DFT results

Formula, Space group, Functional, Result
orthorhombic YScAl2O6, #26, DFT (r2SCAN), r2SCAN high-frequency relative permittivity 3.99
trigonal AlC, #156, r2SCAN+rVV10, total magnetic moment per atom 0.00 μB per atom
monoclinic InNbTe3, #7, r2SCAN+rVV10, E_f -0.47 eV/atom
monoclinic NiBSb2, #10, r2SCAN+rVV10, volume 18.1 A^3/atom